compound & space group & system & method & calculated band gap [eV] \\
\hline
CaBe3 & P63/mmc & - & DFT-LDA & 0.00 \\
ordered AlP₀.₄As₀.₄Sb₀.₂ & Imm2 & under 4 GPa pressure & M06-2X & 3.60 \\